First-principles data

At the DD-r2SCANH with spin-orbit coupling level, Pb2CdS3 [P-3m1] shows a bandgap difference (lowest direct − fundamental, DD-r2SCANH) of 0.01 eV.

At the DD-r2SCANH with spin-orbit coupling level, CsOH·3H₂O [P2₁/c, #14] shows a bandgap difference (lowest direct − fundamental, DD-r2SCANH) of 0.00 eV.

At the DD-r2SCANH with spin-orbit coupling level, Sr₅O₄Te [Cmmm, #65] shows a bandgap difference (lowest direct − fundamental, DD-r2SCANH) of 0.02 eV.

According to DD-r2SCANH with spin-orbit coupling, CdSiN2 [Pna21] has a bandgap difference (lowest direct − fundamental, DD-r2SCANH) of 0.54 eV.

According to DD-r2SCANH with spin-orbit coupling, Zn₃SnAs₂Te₂ [P-4m2, #115] has a bandgap difference (lowest direct − fundamental, DD-r2SCANH) of 0.00 eV.

At the DD-r2SCANH with spin-orbit coupling level, LiPa₃O₈ [I4/mmm, #139] shows a bandgap difference (lowest direct − fundamental, DD-r2SCANH) of 0.00 eV.

According to DD-r2SCANH with spin-orbit coupling, Cs₂TcO₃F₃ [P6₃mc, #186] has a bandgap difference (lowest direct − fundamental, DD-r2SCANH) of 0.02 eV.

According to DD-r2SCANH with spin-orbit coupling, RhTaO₄ [Cmm2, #35] has a bandgap difference (lowest direct − fundamental, DD-r2SCANH) of 0.03 eV.